Task: estimate the r2SCAN+rVV10 result for NiCp2 adsorbed on hydroxylated monoclinic HfO2(-111), with 2.3 terminal OH and 2.3 bridging OH per nm² (coverage 0.76 per nm², intact).
Answer: closest bonding distance of adsorbate C to surface Hf 2.79 Å, largest adsorption-induced change in Ni-C bond length 0.025 Å and largest Δd(C-C) on adsorption 0.014 Å